DFT results

formula, space group, case, experimental value, functional, result
Mn3Sb2As, C2/c, -, -, r2SCAN, density 6.62 g/cm³; energy above competing phases 20 meV/atom; cohesive energy 3.23 eV/atom; states at Fermi level 0.42 per eV per atom
NbMnBa2O6, "I4/mmm, tetragonal", -, -, PBE, density 6.26 g/cm³; cohesive energy 5.96 eV/atom
RbCON4H, "P-1, triclinic", -, -, r2SCAN, density 2.53 g/cm³; cohesive energy 4.49 eV/atom
KRu2Si2, I4/mmm, -, -, PBE, density 4.65 g/cm³; energy above competing phases 268 meV/atom; cohesive energy 4.94 eV/atom; states at Fermi level 0.60 per eV per atom
Cu2Mn, "Fd-3m, cubic", -, -, PBE, density 7.70 g/cm³; energy above competing phases 128 meV/atom; cohesive energy 3.53 eV/atom; states at Fermi level 0.63 per eV per atom
Ga2Ce3B12, "I41/amd, tetragonal", -, -, r2SCAN, density 5.55 g/cm³; energy above competing phases 14 meV/atom; cohesive energy 6.01 eV/atom; states at Fermi level 0.29 per eV per atom
Bi4Pt3La2Sr, "I-42d, tetragonal", -, -, PBE, density 10.80 g/cm³; energy above competing phases 47 meV/atom; cohesive energy 4.49 eV/atom; states at Fermi level 1.08 per eV per atom
Ba2YUO6, Fm-3m, -, -, r²SCAN+U, density 6.92 g/cm³; energy above competing phases 24 meV/atom
CuMgTeSe3, P21, -, -, r2SCAN, density 5.58 g/cm³; energy above competing phases 75 meV/atom; cohesive energy 3.06 eV/atom; states at Fermi level 0.41 per eV per atom
U3Si2, "P4/mbm, tetragonal", -, "density = 12.2 g/cm³ (ε, tetragonal)", r2SCAN, density 11.69 g/cm³; cohesive energy 5.42 eV/atom; states at Fermi level 1.189 per eV per atom
Tc2TiO6, "P-31m, trigonal", -, -, r2SCAN, density 5.98 g/cm³; energy above competing phases 40 meV/atom; cohesive energy 5.99 eV/atom
LuCl3, "P63/m, hexagonal", no spin, "LuCl3 (monoclinic, C2/m): density = 3.98 g/cm³ (298 K, X-ray density)", r²SCAN+rVV10, density 4.84 g/cm³; cohesive energy 4.71 eV/atom
CrBe2ZnN4, "Pmn21, orthorhombic", -, -, r²SCAN+rVV10, density 4.36 g/cm³; energy above competing phases 103 meV/atom; cohesive energy 4.73 eV/atom
Li3LuI6, C2, -, -, r²SCAN+rVV10, density 4.92 g/cm³; energy above competing phases 2 meV/atom; cohesive energy 3.25 eV/atom
Rb2FeF4, I4/mmm, -, -, r2SCAN, density 4.15 g/cm³; energy above competing phases 12 meV/atom; cohesive energy 4.14 eV/atom
VMn2NiO6, "P1, triclinic", -, -, r²SCAN+rVV10, density 5.43 g/cm³; cohesive energy 5.50 eV/atom
PtF4, "I41/a, tetragonal", no spin, PtF4 (Fdd2): density = 7.08 g/cm³, r2SCAN, density 7.24 g/cm³; cohesive energy 3.18 eV/atom
NbRuSi, P-62m, -, -, r2SCAN, density 8.36 g/cm³; energy above competing phases 31 meV/atom; cohesive energy 6.50 eV/atom; states at Fermi level 0.79 per eV per atom
OsCaCs2O6, "Fm-3m, cubic", -, -, PBE, density 6.06 g/cm³; energy above competing phases -36 meV/atom; cohesive energy 4.73 eV/atom
Ba3AsI3, P213, -, -, r²SCAN+rVV10, density 5.32 g/cm³; energy above competing phases 62 meV/atom; cohesive energy 3.85 eV/atom
Hg2AgXe2I5, "Cm, monoclinic", -, -, r²SCAN+D4, density 5.07 g/cm³; energy above competing phases 19 meV/atom
BeFe6B2, "I4/mcm, tetragonal", -, -, r2SCAN, density 7.11 g/cm³; cohesive energy 5.11 eV/atom; states at Fermi level 0.451 per eV per atom
CdHgO2, "C2/m, monoclinic", -, -, r2SCAN, density 8.89 g/cm³; energy above competing phases -23 meV/atom; cohesive energy 2.66 eV/atom
EuMn2Sb2, P-3m1, -, -, r2SCAN, density 6.16 g/cm³; energy above competing phases -95 meV/atom; cohesive energy 3.42 eV/atom; states at Fermi level 0.09 per eV per atom
Na2O2, "Immm, orthorhombic", -, Na2O2 (P-62m): density = 2.61 g/cm³, r2SCAN, density 2.51 g/cm³; energy above competing phases 10 meV/atom; cohesive energy 3.15 eV/atom
TlNa3Br4, "Pm-3m, cubic", -, -, r2SCAN, density 4.05 g/cm³; energy above competing phases 57 meV/atom; cohesive energy 2.87 eV/atom
FeSi2, Cmcm, -, "FeSi2 (Cmce): density = 4.93 g/cm³ (298 K, pycnometric)", r2SCAN, density 5.00 g/cm³; energy above competing phases 105 meV/atom; cohesive energy 4.85 eV/atom; states at Fermi level 0.13 per eV per atom
Tm2TeO6, "P321, trigonal", -, -, r²SCAN+rVV10, density 7.99 g/cm³; energy above competing phases 10 meV/atom
FeMnP, "Pm, monoclinic", -, -, r2SCAN, density 6.59 g/cm³; energy above competing phases 165 meV/atom; cohesive energy 4.13 eV/atom; states at Fermi level 0.53 per eV per atom
AgAsS2, Cc, -, "AgAsS2 (smithite, C2/c): density = 4.88 g/cm³", r2SCAN, density 4.78 g/cm³; energy above competing phases 22 meV/atom; cohesive energy 3.07 eV/atom
La2MgMnO6, R-3, -, -, r²SCAN+U, density 6.45 g/cm³
MgCuNaTe2, "R3m, rhombohedral", -, -, r2SCAN, density 4.38 g/cm³; energy above competing phases 40 meV/atom; cohesive energy 3.00 eV/atom